Computed values

According to hybrid DFT (HSE06), Ag2ZnSiS4 [No. 7] has a theoretical electronic band gap of 3.0 eV. Experiment gives Ag2ZnSiS4 (Pc) a band gap of 3.28 eV (monoclinic, direct).